DFT results

Formula  Space group  System  Theory  Remark  E_form [eV]
MgZn3O4  Amm2, no. 38  neutral V_O (next to 2 Mg and 2 Zn), 32-site supercell, all Δμ = 0 relative to the elemental phases  MACE-MPA-0+D3(BJ) (machine-learned potential)  -  5.38
In2Ga4P3Sb3  Pmm2  neutral Sb vacancy (site 2 of 2), 24-atom cell, from the pure elements  GGA-PBEsol  -  1.71
Pd  -  neutral N_i, 27-site supercell, all Δμ = 0 relative to the elemental phases  PW91  doubtful: it includes the strain energy of another functional's geometry  1.55
Ge  Ia-3, no. 206  neutral Ar_i, 32-site supercell, all Δμ = 0 relative to the elemental phases  GGA-PBEsol  -  3.20